Simulation summary

According to MS-PBEl, a sheet of Na₂ZrCl₆ (space group No. 148) (3L) has an E_vac − E_CBM of 4.06 eV.
According to rMS-RPBEl, LaRhSi (space group P213) (remark: doubtful: it includes the strain energy of another functional's geometry) has an enthalpy of formation of -0.94 eV per atom.
At the DFT-PBEsol level, Ru₈Si₉Ge₃ (space group No. 5) (remark: doubtful: this method may have relaxed the cell to another structure than the given one) shows a conduction-band effective mass of 1.68 mₑ.
At the vdW-DF2 level, the point defect Al_Ge in ZrGeSiN₄ (space group No. 24) (1/4 substitution) shows a net μ_spin per cell of 0.999 Bohr magnetons and a maximum local spin moment of 0.137 Bohr magnetons.
At the DFT-HSE06 level, In2Al3P3As2 (space group Cm) shows a calculated minimum vertical band gap of 2.218 eV.
According to DFT-PBEsol, the (1 0 0) facet of Cs₃ReO₄ (space group No. 121) (d_slab = 16.8 Å) has a valence band maximum below the vacuum level of 2.93 eV.
At the DFT (LDA) level, the point defect Nb_Ti in Ti₂V₃Fe (space group No. 166) (25% Nb substitution) shows an electronic DOS in a window of about ±0.4 eV centered on the Fermi energy of 0.896 states/eV per atom.
At the PET-OMat-S (machine-learned potential) level, Zr₃TiCo₄Ge₄ (space group No. 8) shows a bulk modulus B of 141 GPa.